{"formula": "(001)-oriented perovskite barium zirconium trisulfide surface", "sg": "Pnma", "case": "slab thickness = 3.5 Å", "xc": "DFT (PBE)", "IP [eV]": 4.46}